First-principles data

1. magnesium aluminium oxide spinel, Clᵢ defect, with the pure elements as reservoirs: hybrid DFT (HSE06) (remark: a lower state may be missing; not converged with the cell's size; the guest may have taken a host atom's site; not checked against measurements) formation energy with Fermi level at valence band top (charge -1) 10.19 eV
2. MgO₂Zn (Pmc2₁), Hf_{Zn} defect, an ordered alloy, in the growth that favours it most, with chemical potentials relative to the elements of -4.84 eV for Hf and 0 eV for Zn: r2SCAN with HSE06 band edges (remark: the host itself is unstable; the chemical potentials are unsure; not checked against measurements) formation energy with Fermi level at valence band top (charge +2) -4.15 eV, formation energy with Fermi level in mid gap -0.28 eV
3. α-germanium(II) telluride, N_{Te} defect, in the growth that favours it most, with chemical potentials relative to the elements of -1.03 eV for N and -0.08 eV for Te: r2SCAN+rVV10 with HSE06 band edges (remark: not checked against measurements) formation energy with Fermi level at valence band top (charge -1) 2.57 eV, formation energy with Fermi level in mid gap 2.21 eV
4. Al₇GaN₈ (Cm), Hᵢ defect, an ordered alloy, in the growth that favours it most, with chemical potentials relative to the elements of -0.71 eV for H: r2SCAN with HSE06 band edges (remark: a lower state may be missing; not checked against measurements) formation energy with Fermi level at valence band top (charge +1) -0.34 eV, formation energy with Fermi level at valence band top (charge 0) 3.62 eV, formation energy with Fermi level at valence band top (charge -1) 5.96 eV, formation energy with Fermi level in mid gap 2.27 eV
5. alpha-Al2O3 (R-3c), S on O's site, in the growth that favours it most, with chemical potentials relative to the elements of 0 eV for S and -3.44 eV for O: r2SCAN with HSE06 band edges (remark: an unsure finite-size correction; not checked against measurements) formation energy with Fermi level at valence band top (charge +4) -2.40 eV, formation energy with Fermi level at valence band top (charge +3) -0.97 eV
6. elemental silicon (Si), Ptᵢ defect, in the growth that favours it most, with chemical potentials relative to the elements of -1.38 eV for Pt: r2SCAN with HSE06 band edges (remark: a lower state may be missing; not checked against measurements) formation energy with Fermi level at valence band top (charge 0) 2.52 eV, formation energy with Fermi level in mid gap 2.52 eV
7. alpha-arsenic(III) selenide, In_{As} defect, on the 4e site with 3 Se neighbours at a mean 2.42 Å, in the growth that favours it most, with chemical potentials relative to the elements of -1.33 eV for In and 0 eV for As: r2SCAN+rVV10 with HSE06 band edges (remark: not checked against measurements) formation energy with Fermi level at valence band top (charge 0) 0.77 eV, formation energy with Fermi level in mid gap 0.77 eV
8. 1T-HfS2 (P-3m1), interstitial Cu, in the growth that favours it most, with chemical potentials relative to the elements of 0 eV for Cu: r2SCAN+rVV10 with HSE06 band edges + a hydrogenic model with r2SCAN's band mass (remark: a lower state may be missing; not checked against measurements) formation energy with Fermi level at valence band top (charge 0) 0.65 eV